First-principles data

Task: estimate the DFT-r2SCAN result for the (101) facet of Bi2Pd5 (C2/m).
Answer: WF 4.50 eV

Q: What does r2SCAN+rVV10 give for the (100) facet of AuIn2 (Fm-3m)?
A: The WF is 4.42 eV.

Task: estimate the DFT-r2SCAN result for the (110) surface of Ni2CuIn (Fm-3m) (no spin).
Answer: WF 4.64 eV

Q: What does DFT-r2SCAN give for the (001) surface of Sr2GaO4 (I4/mmm)?
A: The WF is 4.35 eV.

Q: What does DFT-r2SCAN give for the (40-1) facet of Mn3Pd7 (C2/m)?
A: The WF is 4.41 eV.

Q: What does DFT-r2SCAN give for the (10-11) facet of GdPt5Sb (R-3)?
A: The WF is 4.44 eV.

Task: estimate the r2SCAN+rVV10 result for the (012) surface of Ca3Pd2Ga9 (Immm).
Answer: WF 3.68 eV

Q: What does DFT (LDA) give for the (010) surface of ZrBi (Cmcm)?
A: The WF is 4.50 eV.

Task: estimate the DFT-r2SCAN result for the (332) facet of BTa4Zn (P4/nbm).
Answer: WF 4.41 eV

Task: estimate the r2SCAN+D4 result for the (0001) facet of Ta3Te2 (P-3m1).
Answer: WF 4.60 eV

Task: estimate the DFT-r2SCAN result for the (101) facet of Al2Au2Ce (P4/nmm).
Answer: WF 3.19 eV

Q: What does DFT-r2SCAN give for the (105) facet of InLa3Te2 (Immm)?
A: The WF is 3.20 eV.